Mn(BF<sub>4</sub>)F (C2/c, No. 15) by r2SCAN+U -> calculated density 2.91 g/cm3, energy relative to the most stable decomposition products 15 meV/atom
PbTi<sub>2</sub>SnO<sub>6</sub> (Amm2, No. 38) by r2SCAN -> calculated density 6.40 g/cm3, energy relative to the most stable decomposition products 46 meV/atom, E<sub>coh</sub> 5.76 eV atom⁻¹
YCo12B6 (R-3m) by r2SCAN -> calculated density 7.71 g/cm3, energy relative to the most stable decomposition products 22 meV/atom, E<sub>coh</sub> 5.40 eV atom⁻¹, electronic DOS g(E<sub>F</sub>) 0.58 per eV per atom
hcp zinc metal by r2SCAN+rVV10 -> calculated density 7.71 g/cm3, E<sub>coh</sub> 1.68 eV atom⁻¹, electronic DOS g(E<sub>F</sub>) 0.177 per eV per atom [experimental value: density 7.14 g/cm³ (distorted hcp, 298 K), cohesive energy 1.35 eV per atom (hcp, 0 K)]
SiTe (R3m) by r2SCAN -> calculated density 5.11 g/cm3, energy relative to the most stable decomposition products 368 meV/atom, E<sub>coh</sub> 3.21 eV atom⁻¹, electronic DOS g(E<sub>F</sub>) 0.02 per eV per atom
Sr<sub>6</sub>P<sub>3</sub>N (R-3c, No. 167) by r2SCAN -> calculated density 3.50 g/cm3, energy relative to the most stable decomposition products 23 meV/atom, E<sub>coh</sub> 3.70 eV atom⁻¹
Sr<sub>2</sub>HfS<sub>4</sub> (Pbam, No. 55) by r2SCAN -> calculated density 4.57 g/cm3, energy relative to the most stable decomposition products 22 meV/atom, E<sub>coh</sub> 5.29 eV atom⁻¹
Pb<sub>16</sub>Ti<sub>15</sub>RuO<sub>48</sub> (I4/mmm, No. 139) by r2SCANh -> calculated density 8.39 g/cm3, energy relative to the most stable decomposition products 34 meV/atom
AlSiS (R-3m) by r2SCAN+rVV10 -> calculated density 2.25 g/cm3, energy relative to the most stable decomposition products 24 meV/atom, E<sub>coh</sub> 4.56 eV atom⁻¹
Gd<sub>3</sub>YO<sub>6</sub> (Ia-3, No. 206) by r2SCAN+rVV10 -> calculated density 7.08 g/cm3, energy relative to the most stable decomposition products 0 meV/atom, E<sub>coh</sub> 7.24 eV atom⁻¹
Er<sub>2</sub>PdGa<sub>3</sub> (Cm, No. 8) by PBEsol -> calculated density 9.53 g/cm3, energy relative to the most stable decomposition products 25 meV/atom, electronic DOS g(E<sub>F</sub>) 0.45 per eV per atom
CoSbSe (P2<sub>1</sub>3, No. 198) by r2SCAN+rVV10 -> calculated density 8.05 g/cm3, energy relative to the most stable decomposition products 20 meV/atom, E<sub>coh</sub> 3.77 eV atom⁻¹ [experimental value: CoSbSe (marcasite type, Pnnm): density 7.68 g/cm³ (298 K, X-ray density)]
GeO (germanium(II) oxide) (P4/nmm, No. 129) by r2SCAN+rVV10 -> calculated density 5.40 g/cm3, E<sub>coh</sub> 4.59 eV atom⁻¹
Zr<sub>2</sub>Ir<sub>3</sub>Si<sub>5</sub> (Ibam, No. 72) by r2SCAN -> calculated density 9.52 g/cm3, energy relative to the most stable decomposition products 4 meV/atom, E<sub>coh</sub> 6.51 eV atom⁻¹, electronic DOS g(E<sub>F</sub>) 0.23 per eV per atom
Bi3InTe6 (R3m) by r2SCAN+rVV10 -> calculated density 7.31 g/cm3, energy relative to the most stable decomposition products 12 meV/atom, E<sub>coh</sub> 2.80 eV atom⁻¹
LiYF<sub>4</sub> (lithium yttrium fluoride) (I4<sub>1</sub>/a, No. 88) by r2SCAN+rVV10 -> calculated density 4.05 g/cm3, energy relative to the most stable decomposition products 2 meV/atom, E<sub>coh</sub> 5.68 eV atom⁻¹ [experimental value: density 3.995 g/cm³ (single crystal)]
Na2BaSi4 (Ima2) by r2SCAN+rVV10 -> calculated density 2.71 g/cm3, energy relative to the most stable decomposition products -4 meV/atom, E<sub>coh</sub> 3.63 eV atom⁻¹
YScO<sub>3</sub> (yttrium orthoscandate) (Pnma, No. 62) by r2SCAN+rVV10 -> calculated density 4.97 g/cm3, energy relative to the most stable decomposition products 3 meV/atom, E<sub>coh</sub> 7.34 eV atom⁻¹ [experimental value: density 4.931 g/cm³ (perovskite, from unit-cell volume)]
ZnAlSbTe (Pmm2, No. 25) by r2SCAN+rVV10 -> calculated density 4.93 g/cm3, E<sub>coh</sub> 3.01 eV atom⁻¹
SrGd2BeO5 (Pna21) by r2SCAN -> calculated density 7.50 g/cm3, energy relative to the most stable decomposition products 17 meV/atom, E<sub>coh</sub> 6.47 eV atom⁻¹
Ag<sub>2</sub>GeTeS<sub>2</sub> (Cc, No. 9) by r2SCAN -> calculated density 5.27 g/cm3, E<sub>coh</sub> 3.20 eV atom⁻¹
In<sub>2</sub>SbP (I-42d, No. 122) by r2SCAN+rVV10 -> calculated density 5.35 g/cm3, energy relative to the most stable decomposition products 22 meV/atom, E<sub>coh</sub> 3.16 eV atom⁻¹
HfTi<sub>3</sub>C<sub>4</sub> (Cmmm, No. 65) by r2SCAN -> calculated density 7.14 g/cm3, energy relative to the most stable decomposition products 42 meV/atom, E<sub>coh</sub> 7.32 eV atom⁻¹, electronic DOS g(E<sub>F</sub>) 0.13 per eV per atom
defect chalcopyrite zinc gallium telluride (I-4, No. 82) by r2SCAN+rVV10 -> calculated density 5.64 g/cm3, energy relative to the most stable decomposition products -17 meV/atom, E<sub>coh</sub> 2.98 eV atom⁻¹ [experimental value: density 5.67 g/cm³ (defect chalcopyrite, structure uncertain)]